formula; case; functional; remark; Sc(film)–Ni(electrode) contacts per unit interface area [per nm²]; min. contact length (film Sc to electrode Ni) [Å]; interatomic distance averaged over Sc(film)···Ni(electrode) contacts [Å]
a shorted capacitor of wurtzite Al0.86Sc0.14N (0001) between Ni(111) electrodes; 8 cation planes thick, ordered alloy with zigzag chains of the rarer cation, fcc Ni strained to fit the film, abrupt single-domain model, at the interface that the polarization points away from; r²SCAN+rVV10; not checked against measurements; 6.6; 2.60; 2.91